Calculated properties

Calculations on YMg$_{2}$ZnSn$_{2}$ (Pmc2$_{1}$, No. 26) with DFT-r2SCAN yield an absorption cross section per unit volume of a small sphere in water from 400 to 700 nm of 10 μm²/μm³ and an absorption cross section per unit volume of a small sphere in water from 700 to 1350 nm of 4.0 μm²/μm³.

With DFT-r2SCAN, we obtain for MgZr$_{3}$Zn$_{2}$ (P4/mmm, No. 123) a Zr 4d PDOS per atom integrated over occupied states of 3.5, a centroid of the occupied Zr 4d PDOS (E$_{F}$ = 0) of -1.53 eV, a Zn 3d PDOS per atom integrated over occupied states of 9.9 and a centroid of the occupied Zn 3d PDOS (E$_{F}$ = 0) of -7.27 eV.

Calculations on Ba$_{2}$Ni$_{2}$In$_{3}$ (C2/m, No. 12) with DFT-r2SCAN yield an ε$_{2}$ at 0.5 eV excluding the intraband (Drude) term of 58, an ε$_{2}$ at 0.75 eV excluding the intraband (Drude) term of 35, an ε$_{2}$ at 1 eV excluding the intraband (Drude) term of 24, an ε$_{2}$ at 1.25 eV excluding the intraband (Drude) term of 21, an ε$_{2}$ at 1.5 eV excluding the intraband (Drude) term of 19 and an ε$_{2}$ at 2 eV excluding the intraband (Drude) term of 17.

Calculations on Na$_{3}$PrPm$_{2}$S$_{6}$ (C2/m, No. 12) with r2SCAN shifted to the HSE06 gap (remark: 4f levels left out) yield an absorption threshold for vertical transitions at α = 1 μm⁻¹ of 3.69 eV, a calculated absorption edge offset above E$_{g}$ of 0.61 eV, an absorption threshold for vertical transitions at α = 10 μm⁻¹ of 3.75 eV, an α$_{direct}$ at λ = 589 nm of 0.00 per μm and an ideal solar cell efficiency for a 0.5 μm thick absorber with direct absorption only of 0.5 %.

With r2SCAN+rVV10, we obtain for AgHI$_{2}$ (Pccm, No. 49) a m*$_{DOS}$,h of 1.1 m_0, an effective valence band density of states (300 K) of 3.1e+19 cm⁻³ and an energy separation ΔE to the next valence band of 0.00 eV.

Calculations on La$_{2}$Ni$_{12}$Si$_{7}$ (P-6, No. 174) with DFT-r2SCAN yield a real part of the dielectric constant at a wavelength of 633 nm of -0.83 and an imaginary permittivity ε″ at 633 nm of 16.

With DFT-HSE06, we obtain for CsTl2PbBr5 (Immm) a calculated energy gap of 3.1 eV.

With DFT-r2SCAN, we obtain for La2Zn4GaAl3 (P-4m2) a DOS(E$_{F}$) of 0.30 per eV per atom.